{"formula": "a regular Si-O bond near the interface of SiO2 on relaxed Si0.25Ge0.75(001)", "case": "0.4 Å into the Si0.25Ge0.75 from interface 1, total charge 0, reaction: Si-O + H2 → Si-H + H-O", "xc": "r2SCAN+rVV10 + transition-state theory with a kT/h prefactor", "remark": "one path at one site in one model; not checked against measurements", "log10 of the zero-point-corrected forward rate per second (at 125 °C)": -15.0, "log10 of the zero-point-corrected forward rate per second (at 400 °C)": -3.4}